Simulation summary

4H-SiC (P6$_3$mc), Be$_{\mathrm{Si}}$–O$_{\mathrm{i}}$, 4H phase, q = 0, Si lattice site with 4 Si–C distances of 1.89–1.90 Å
functional: DFT-r2SCAN
Bader charge of C (mean over 2 atoms 1.9 Å from the defect's centre): -1.59 e
Bader charge of C (one atom 2.0 Å from the defect's centre): -2.79 e
Bader charge of C (one atom 2.1 Å from the defect's centre): -2.80 e
Bader charge of Si (one atom 2.9 Å from the defect's centre): 2.74 e
Bader charge of Si (mean over 2 atoms 3.0 Å from the defect's centre): 2.66 e
Bader charge of Si (mean over 5 atoms 3.1 Å from the defect's centre): 2.76 e

SiO$_2$ (amorphous, dried, strained and exposed Si, free OH: 1.4/nm²), C atom (bonded to 2 C and Si) of intact adsorbed SiPh(OMe)3, adsorbed at an areal density of 0.69/nm²
functional: r2SCAN on r2SCAN+rVV10 geometries
remark: one small patch, and a learned potential made the glass; the surface is metastable, as it has a lower form; at best metastable, as a reacted form is lower
Bader charge of C (ground state): -0.77 e
Bader charge of C (with the core hole, counting its charge): -1.52 e
adsorbate's gain of Bader electrons with the core hole (which overstates the charge transfer): 0.06

clean Si(100)-p(2×2) surface with asymmetric dimers, C atom (bonded to 3 H and C; one of 4 alike) of intact adsorbed Hf(NEtMe)4, adsorbed at an areal density of 0.42/nm²
functional: r2SCAN on r2SCAN+rVV10 geometries
Bader charge of C (ground state): -0.03 e
Bader charge of C (with the core hole, counting its charge): -1.08 e
adsorbate's gain of Bader electrons with the core hole (which overstates the charge transfer): 0.19
range of the initial-state C 1s shifts over the like atoms (highest less lowest): 0.24 eV

hydroxylated monoclinic HfO2(-111), with 2.3 terminal OH, 2.3 bridging OH and 2.3 H2O per nm², C atom (bonded to 3 H and C) of intact adsorbed acetic acid, coverage 0.76 per nm²
functional: r2SCAN on r2SCAN+rVV10 geometries
remark: at best metastable, as a reacted form is lower
Bader charge of C (ground state): -0.01 e
Bader charge of C (with the core hole, counting its charge): -1.10 e
adsorbate's gain of Bader electrons with the core hole (which overstates the charge transfer): 0.11